First-principles data

transition-state theory on HSE06-D3(BJ)//r²SCAN+rVV10 run on SiOCH, modeled as methylated amorphous SiO2 with 2.8 Si-CH3 and 1.4 OH per nm², reaction nPrCOOH → C4H7O2* + H* (by O-H scission, opening one of the surface's Si-O bonds; nPrCOOH = butanoic acid), 1.45 nm² cell, gas at 10 Pa (remark: r2SCAN+rVV10 missed its lab check on sticking probabilities; one patch of a glass that a learned potential made; the slab may have a lower form; with estimated vibrations) finished: log10 of the first-order rate constant for reaction of the adsorbed species, in s⁻¹, at 250 °C = -3.6